Computed values

Compound  Space group  Case  Functional  Remark  Result
tetragonal Sc₅GeTe₄  No. 87  (100)-oriented surface, thickness t = 13.7 Å  PBEsol  -  calculated energy band gap 0.00 eV
monoclinic In₂Ga₂S₃Se  No. 8  -  HSE06@PBE  -  calculated smallest direct gap 1.740 eV
orthorhombic In₃Ga₅P₅As₃  No. 25  neutral P monovacancy (VP) (site 1 of 5), 32-atom supercell  r2SCAN  doubtful  total spin magnetic moment of the cell 0.482 Bohr magnetons; largest single-site spin moment (m_max) 0.052 Bohr magnetons
LaScNiS3  P21/m  P substituting for S (4-fold site), 1 in 12  PET-OMat-S (machine-learned potential)  -  substitution energy E_sub 0.83 eV
hexagonal Sc₃Pd₂PtSn₃  No. 174  -  TM  doubtful: it includes the strain energy of another functional's geometry  formation energy referenced to the P6̄2m phases of ScPtSn and ScPdSn -4.815 meV/atom
BaSrPtSi  -  (11-20) film, about 11 Å thick (on the ordered crystal's own axes), with K for the outermost Ba  HISS+SOC  -  calculated energy band gap 0.00 eV
CdZn3Se2Te2  P3m1  (11-20) surface, 6.3 Å film  r2SCAN  -  valence band maximum below the vacuum level 5.84 eV
V2CrMn  P4/mmm  Mo substituting for Mn, 1 in 8  HSE06  -  substitution energy E_sub -0.65 eV
cubic Ti₆Ga₂C  No. 225  -  AM05  -  net spin moment 0.18 μB per atom
trigonal Au₃Ag₇Al  No. 143  neutral Ag monovacancy (VAg) (next to 9 Ag and 3 Au), 33-atom simulation cell, with respect to the elemental phases  TM  doubtful: it includes the strain energy of another functional's geometry  defect formation energy 1.14 eV
InGaSb2  Pmc21  -  PET-MAD-S 1.6 (machine-learned potential)  -  incompressibility 45 GPa
K2CuIrH6  P-3m1  -  MACE-MPA-0 (machine-learned potential)  -  G_Hill 12.15 GPa; Hill-averaged Young's modulus 31.60 GPa; elastic tensor component C11 38.25 GPa; elastic tensor component C12 14.87 GPa; elastic tensor component C13 2.06 GPa; elastic tensor component C33 151.9 GPa
ZrSn3Te8  P2/m  -  rev-vdW-DF2  -  mean Te–neighbor distance (3 nearest neighbors) 3.014 Å
CoIn6  P4/mmm  -  r2SCAN  -  unit-cell parameter a 4.465 Å; unit-cell edge length c 8.114 Å
Cd3Zn2SeTe4  R3m  neutral Zn vacancy (site 1 of 2), 40-atom cell  r2SCAN  -  avg. 1NN radial relaxation around the defect (+ outward, − inward) -0.107 Å; largest displacement of a host atom 0.322 Å
Li2PbGeS3Se  Cm  (010) surface, 13.8 Å film  HSE03  -  E_vac − E_CBM 2.93 eV
Ge5Si3C6  Cm  Sb substituting for Ge (site 4 of 5), 1 in 15  HSE06  -  average DOS within approximately ±0.4 eV of the Fermi level 0.121 states/eV per atom
orthorhombic Ba₃O  No. 67  -  LDA  doubtful: it includes the strain energy of another functional's geometry  ΔHf -1.34 eV per atom
tetragonal Ta₄Mo  No. 139  (001)-oriented surface, thickness t = 8.2 Å  HSEsol  -  E_vac − EF 4.00 eV
tetragonal Hf₂Co₂In  No. 127  (100)-oriented surface, thickness t = 10.6 Å  r2SCAN  -  E_surf 1.91 J/m²
orthorhombic K₂VCl₃F  No. 71  (010)-oriented surface, thickness t = 12.2 Å  LDA+U  not the ground state  E_vac − E_CBM 2.06 eV
cubic Ta₃Sn  No. 223  -  WC  -  average DOS within approximately ±0.4 eV of the Fermi level 1.025 states/eV per atom
tetragonal W₆PtNi  No. 123  neutral antisite Pt on the W sublattice (PtW) (next to 4 Ni and 8 W), 32-atom supercell  r2SCAN  -  avg. 1NN radial relaxation around the defect (+ outward, − inward) -0.026 Å; largest displacement of a host atom 0.064 Å
trigonal WTiSi₃C₅  No. 156  B substitutional on C (BC) (next to 1 Si and 3 Ti), 1 out of 20  optB86b-vdW  doubtful: the cells may differ in a second way, such as a distortion that only some of them made, so their differences needn't come from the stated change  average DOS within approximately ±0.4 eV of the Fermi level 0.246 states/eV per atom